Computed values

A complex of a substitutional C impurity at the O site and a substitutional C impurity at the O site in baddeleyite-type HfO2 was studied in HSE06 (remark: C_O–C_O(+8) may not be converged; the host may rearrange around C_O–C_O(+8); a level of C_O–C_O may be missing), where its association energy for C_O (q = +4) + C_O (q = +4) -> (C_O-C_O) (q = +8) (energy cost of separating the pair) equals -2.32 eV.
Within DD-RSH-CAM, a substitutional Sm impurity at the Na site in Na2CuH3 (No. 64) (8f site at (0, 0.05, 0.15)) (remark: 4f levels left out) is found to have a trap level Et − Ev (2+/+) of 2.61 eV, a trap depth Ec − Et (2+/+) of 2.18 eV, a trap level Et − Ev (+/0) of 3.51 eV, a trap depth Ec − Et (+/0) of 1.29 eV, a trap level Et − Ev (0/-) of 3.92 eV and a trap depth Ec − Et (0/-) of 0.88 eV.